Simulation summary

Formula, Symmetry, System, Theory, Theoretical bandgap energy [eV], measured
tetragonal Cr2BaO4, #141, constrained to the BaMo2O4 lattice, PBEsol+DMFT, 2.13, -
orthorhombic AgCNSe, #58, +2.4% biaxial (010) strain at constant perpendicular cell length, WC, 2.05, -
monoclinic TiAlLaO5, #15, constrained to the LaAlSiO5 lattice, DFT (r2SCAN), 4.03, -
OsGaO4, P21/c, +1% biaxial strain in the (100) plane, DFT (PBEsol), 0.00, -
AuLi2, Immm, -, hybrid DFT (HSE06), 0.00, -
rhombohedral SnI3, #148, -, revPBE0, 3.36, -
ZrHfSnSe6, P3m1, on the lattice of ZrTiSnSe6, MGGAC, 0.77, -
K2TaBr6, Fm-3m, -1.2% uniaxial strain along [110], hybrid DFT (HSE06), 0.00, -
γ-CsPbI3, Pnma, -, M06-SX, 3.48, -
CrBiTe2, R-3m, at 3 GPa, hybrid DFT (HSE06), 0.00, -
ScAl3N4, R3m, on the lattice of GaAl3N4, hybrid DFT (HSE06), 4.35, -
Ga3Au3Se4Te2, -, freestanding sheet, DFT (r2SCAN), 0.00, -
A15 AuV3, -, +1.5% biaxial (111) strain at constant perpendicular cell length, MS-PBEl, 0.00, "unstrained AuV3 (A15, Pm-3n): band gap 0 eV (a metal, no gap)"
orthorhombic Al7InN2P6, #25, -, DFT (PBEsol), 0.00, -
hexagonal BiF3 (bismuth fluoride), #194, at 7.5 gigapascals, TASK, 7.10, -
tetragonal FeUAs2, #129, +1% uniaxial strain parallel to [100], MS-B86bl, 0.00, -
tetragonal MgC2 (magnesium dicarbide), #136, biaxially strained by +0.75% in the (110) plane, GW (G₀W₀@r2SCAN), 4.67, -
rhombohedral Ru3Ti2Zr2N7, #160, -1.5% biaxial (0001) strain at constant perpendicular cell length, hybrid DFT (HSE06), 0.00, -
LuZrInAl, P4mm, on the lattice of HfZrInAl, hybrid DFT (HSE06), 0.00, -
orthorhombic Fe3MnN4, #42, -, PBEsol+DMFT, 0.00, -
tetragonal Bi2ZnSn2, #139, -, hybrid DFT (HSE06), 0.00, -
hexagonal LuKO2, #194, at 5 gigapascals, hybrid DFT (HSE06), 5.71, -
rhombohedral Mg3Be2Se2Te3, #160, +2% biaxial (0001) strain at constant perpendicular cell length, SCAN+rVV10, 1.88, -
orthorhombic Ag4TiMg, #65, -, DFT (LDA), 0.00, -
V11Co, Immm, +1.2% uniaxial strain along [001], DFT (r2SCAN), 0.00, -
monoclinic TaNaI6, #12, biaxially strained by +2% in the (010) plane, r2SCANh, 1.79, -
monoclinic LaY3Ge2Mo2O16, #5, biaxially strained by +3% in the (010) plane, hybrid DFT (HSE06), 3.68, -
CdHg3Zn4Se8, P3m1, -0.8% biaxial strain in the (10-10) plane, DFT (PBEsol), 0.00, -
rhombohedral Pb2GeCl6, #166, -, DFT (LDA), 2.19, -
rhombohedral LaOF, R-3m, -, GW (G₀W₀@PBE), 6.95, -
orthorhombic Pt2Ag6Mn, #71, NM calculation, DFT (PBEsol), 0.00, -
tetragonal BiLiCa, #129, -, DFT (r2SCAN), 1.09, -